Simulation summary

monoclinic (P21/c) Hf0.5Zr0.5O2 with Sr on 6.25% of the cation sites and compensating vacancies on 3.12% of the O sites, clamped to the polar phase's (001) plane at 0% biaxial strain, in its own lowest orientation, one quasi-random Hf15Zr15Sr2O62 cell by LDA (remark: not checked against measurements) -> energy relative to the polar Pca21 film -14.3 meV per formula unit
Ba-doped antipolar orthorhombic Pbca Hf0.5Zr0.5O2 with 3.12% Ba on the cation sites and 1.56% charge-compensating O vacancies on the O sites, epitaxially strained to the (001) plane of the polar phase at +3% biaxial strain, in its own lowest-energy orientation, single Zr16Hf15BaO63 SQS by r2SCAN+rVV10 (remark: not checked against measurements) -> energy relative to the polar Pca21 film -37.6 meV per formula unit
Al/Ta co-doped tetragonal Hf0.5Zr0.5O2 (P42/nmc) with 6.25% Al and 6.25% Ta on the cation sites, epitaxially strained to the (001) plane of the polar phase at -2% biaxial strain, in its own lowest-energy orientation, single Hf14Zr14Al2Ta2O64 SQS by PBEsol (remark: the same calculation in r2SCAN+rVV10 missed its lab check; the tetragonal cell is distorted, and is tetragonal only on average) -> energy relative to the polar Pca21 film 12.9 meV per formula unit
Nd-doped antipolar orthorhombic Pbca HfO2 with 6.25% Nd on the cation sites and 1.56% charge-compensating O vacancies on the O sites, epitaxially strained to the (111) plane of the polar phase at 0% biaxial strain, in its own lowest-energy orientation, single Hf30Nd2O63 SQS by LDA (remark: not checked against measurements) -> energy relative to the polar Pca21 film -12.1 meV per formula unit
tetragonal (P42/nmc) Hf0.5Zr0.5O2 with Lu on 6.25% of the cation sites and compensating vacancies on 1.56% of the O sites, clamped to the polar phase's (001) plane at 0% biaxial strain, in its own lowest orientation, one quasi-random Hf15Zr15Lu2O63 cell by r2SCAN+rVV10 (remark: this method missed its lab check; the tetragonal cell is distorted, and is tetragonal only on average) -> energy relative to the polar Pca21 film 33.0 meV per formula unit